Simulation summary

At the r²SCAN level, Y2ZnSi2 (space group P4/mbm) shows a Si–Si nearest-neighbor distance of 2.36 Å, a nearest-neighbour Zn–Si distance of 2.74 Å and a nearest-neighbour Y–Si distance of 2.90 Å. According to r2SCAN+rVV10, Y₆Bi₂Sb₃Te (space group C2/m, No. 12) has an elastic constant C44 of 67.5 GPa, an elastic constant C55 of 34.0 GPa, an elastic constant C66 of 30.1 GPa, an elastic constant C15 of 17.0 GPa, an elastic constant C25 of -9.3 GPa and an elastic constant C35 of -7.6 GPa. According to r2SCAN+rVV10 shifted to the HSE06 gap, CaCl₂·6H₂O (space group P321, No. 150) has a refractive index perpendicular to the c axis at 589 nm of 1.60 and a refractive index along the c axis at 589 nm of 1.54. In experiments on it, the refractive index is 1.55 (antarcticite, at 589 nm, in the basal plane) and the refractive index is 1.4949 (at 589 nm, along c). At the r2SCAN shifted to the HSE06 gap + SOC level, K₂BiAuCl₆ (space group P1, No. 1) shows a n(0) of 1.88, a high-frequency dielectric constant of 3.54, a refractive index at 589 nm of 1.95, a long-wavelength Δn of 0.114, a 589 nm birefringence of 0.128 and an Abbe's number of 15. According to r2SCAN+rVV10, RbHgPdBr₅ (space group C2/c, No. 15) has a rubidium electric field gradient (Vzz) of -1.71 ×10²¹ V/m², a rubidium electric field gradient (EFG) asymmetry parameter of 0.09, an unsigned quadrupole coupling constant (QCC) of Rb of 5.51 MHz and a maximum rubidium nuclear quadrupole resonance (NQR) frequency of 2.76 MHz. According to r²SCAN, PtSbAs (space group P2₁/c, No. 14) has a mean atomic volume of 21.2 Å3/atom. According to r²SCAN, La2Zn3Si6 (space group Cmcm) has an electronic DOS at the Fermi energy of 0.24 per eV per atom. At the r²SCAN level, RbHfF₅ (space group Cmce, No. 64) shows a density of 5.71 g/cm³. According to r2SCAN+rVV10, C₃H₇O₅P (space group P2₁/c, No. 14) has an effective mass of holes at 2° to the a-axis of 5.9 m₀, a mh* along b of 13 m₀ and a mh at 2° to the (001) plane normal of 15 m₀. According to r2SCAN+rVV10, Tl3LaSm2S6 (space group C2/m) (remark: 4f levels left out) has a theoretical minimum direct energy gap of 2.27 eV, a theoretical band gap including spin-orbit coupling of 1.94 eV and a theoretical SOC-corrected minimum direct gap of 2.13 eV. At the r2SCAN+rVV10 level, KTl₂PrI₆ (space group R3, No. 146) shows a hole effective mass in the ab plane of 1.1 m₀ and a mh* (∥ c) of 2.2 m₀. According to r²SCAN, CuGa₂ (space group Fm3̄m, No. 225) has a heat of formation of -0.10 eV per atom.